SiHCl$_{2}$* on NbSi$_{2}$(10$\bar{1}$2) (Si-terminated) with 5.2 I per nm² pre-adsorbed, A = 1.53 nm² by rev-vdW-DF2 => shortest bond from adsorbate Si to surface Si 2.38 Å, longest Cl-Si bond length within the adsorbate 2.08 Å, Si-H bond length within the adsorbate 1.49 Å
cubic diamond (C), Al at a substitutional site paired with O at a substitutional site, charge 0, spin 1/2, about Cs symmetry, nucleus: C with 4 C at 1.53 to 1.54 Å, 3.7 Å from the atom with the most spin, mean of 2 alike by r2SCAN on HSE06 geometries => net spin on the atom (in its Voronoi cell) 0.011 electrons
AlCl3* dissociating to AlCl2* + Cl* on Al/Ni-terminated NiAl(110) at 1.2 iPr-dad/nm², 1.64 nm² cell, iPr-dad: 1,4-diisopropyl-1,4-diazabutadiene by rev-vdW-DF2 (remark: this method missed its lab check on clean surfaces' barriers; the clean surface's cell may differ in width) => energy of the transition state less that on the clean surface, both relative to the gas -0.42 eV
single Bi adatom at a type-A step edge (square microfacet) of Al(111) by transition-state theory on r2SCAN+rVV10 (remark: this method missed its lab check on barriers) => rate per path of hopping on the terrace (25 °C) 1.5e+09 s⁻¹, rate per path of hopping on the terrace (100 °C) 5.9e+09 s⁻¹, rate per path of hopping on the terrace (250 °C) 2.8e+10 s⁻¹, rate per path of hopping on the terrace (400 °C) 6.8e+10 s⁻¹
stibnite S$_{3}$Sb$_{2}$, C substitutional on S, 4c Wyckoff site, 3 Sb neighbors, mean distance 2.72 Å by HSE (remark: a further charge may be stable) => highest stable charge 6 e, lowest stable charge -2 e
adsorbed HCOOH on bare Cu(100), not dissociated, surface concentration 0.99E14 cm-2 by rev-vdW-DF2 => shortest bond from adsorbate O to surface Cu 2.12 Å
wurtzite AlN (P6$_{3}$mc), Ni substitutional on Al, charge +1, spin 1, about C3v symmetry, nucleus: N with 4 Al at 1.89 to 1.90 Å, 4.76 Å from the atom with the most spin, mean of 3 alike by DD-PBE0 on HSE06 geometries (remark: may be spin-contaminated) => isotropic ¹⁴N hyperfine coupling a -0.23 MHz, axial ¹⁴N hyperfine coupling b (A∥ = a + 2b) -0.60 MHz, quadrupole coupling eQVzz/h of ¹⁴N 0.43 MHz, net spin on the atom (in its Voronoi cell) -0.023 electrons
zinc-blende AlAs (F$\bar{4}$3m), O substitutional on As paired with an O substitutional on As, charge +2, C2v symmetry, local vibrational mode: the 4th highest of 10 found about its light atoms, shared by the defect's O and O by r²SCAN (remark: further local modes may be missing) => angle of the motion from a ⟨110⟩ direction (for one of the defect's two O) 1 degrees